Within harmonic transition-state theory on optB88-vdW//rev-vdW-DF2, the reaction Si2H6* → SiH3SiH2* + H* on Mo(110) precovered with 7.1 F per nm² (1.12 nm² cell) (remark: the same calculation in rev-vdW-DF2 missed its lab check on clean surfaces' barriers; the layer rearranges into a higher form than its reference, and a lower one may exist; an adsorbate has partly split; an adsorbed state may be short-lived; it may split as it lands; the barrier may be far too high, as the path may not begin at the reactant's lowest pose) is found to have a log10 of the forward rate coefficient in s⁻¹ at 200 °C of 10.2, a log10 of the forward rate coefficient in s⁻¹ at 300 °C of 10.9 and a log10 of the forward rate coefficient in s⁻¹ at 400 °C of 11.4. Within harmonic transition-state theory on r2SCAN+rVV10//rev-vdW-DF2, CCHCH2CO(ads) → CCHCHCO(ads) + H(ads) on the Ru(0001) surface (remark: the same calculation in rev-vdW-DF2 missed its lab check on barriers) is found to have a log10 of the forward rate coefficient in s⁻¹ at 200 °C of 11.6, a log10 of the forward rate coefficient in s⁻¹ at 300 °C of 11.8, a log10 of the forward rate coefficient in s⁻¹ at 400 °C of 11.9 and a log10 kb (s⁻¹ per site, unit coverages) at 300 °C of 6.2. Within harmonic transition-state theory on r2SCAN+rVV10//rev-vdW-DF2, MoF6* dissociation to MoF5* + F* over F-precovered (9.7 nm⁻²), Si-terminated tetragonal MoSi2(112) (slab area 1.24 × 10⁻¹⁴ cm² per cell) (remark: the same calculation in rev-vdW-DF2 missed its lab check on clean surfaces' barriers; the surface itself rearranges; the layer rearranges into a higher form than its reference, and a lower one may exist; an adsorbed state may be short-lived; the barrier may be too high, as the path starts above the reactants' lowest state; may include a further rebuilding of the surface) is found to have a log10 of the forward rate coefficient in s⁻¹ at 200 °C of 9.8, a log10 of the forward rate coefficient in s⁻¹ at 300 °C of 10.3 and a log10 of the forward rate coefficient in s⁻¹ at 400 °C of 10.7. the reaction CHCHC* → CCHC* + H* on Rh(111) precovered with 4.0 CH3C per nm² (1.01 nm² cell) was studied in harmonic transition-state theory on rev-vdW-DF2 (remark: this method missed its lab check on clean surfaces' barriers), where its log10 of the forward rate coefficient in s⁻¹ at 200 °C equals 7.1, its log10 of the forward rate coefficient in s⁻¹ at 300 °C equals 8.2, its log10 of the forward rate coefficient in s⁻¹ at 400 °C equals 8.9 and its log10 kb (s⁻¹ per site, unit coverages) at 300 °C equals 7.8. Within harmonic transition-state theory on RPBE//rev-vdW-DF2, the reaction CH3Cl* → CH3* + Cl* on Ir(111) (remark: a stray imaginary mode, so a lower structure may lie near; the program warned about an electronic state; the reactant is unbound in this method, so this means little) is found to have a log10 of the forward rate coefficient in s⁻¹ at 200 °C of 0.5, a log10 of the forward rate coefficient in s⁻¹ at 300 °C of 2.8 and a log10 of the forward rate coefficient in s⁻¹ at 400 °C of 4.4. Within harmonic transition-state theory on rev-vdW-DF2, CO* → C* + O* on Ni/Si-terminated NiSi(111) (remark: this method missed its lab check on barriers) is found to have a log10 of the forward rate coefficient in s⁻¹ at 200 °C of 2.3, a log10 of the forward rate coefficient in s⁻¹ at 300 °C of 4.0, a log10 of the forward rate coefficient in s⁻¹ at 400 °C of 5.2 and a log10 of the reactive sticking coefficient at 300 °C of -3.6.